Simulation summary

compound  symmetry  case  method  remark  transition level above valence band (+2/+1) [eV]  transition level below conduction band (+2/+1) [eV]
tetragonal SrTiO3  I4/mcm  substitutional Tc impurity at the Ti site, total spin moment of 1 μB in the +2 charge state and 2 μB in the +1 charge state  DFT (r2SCAN)  depends on the cell's size; may include a distortion of the host itself; this method missed its lab check  1.03  1.27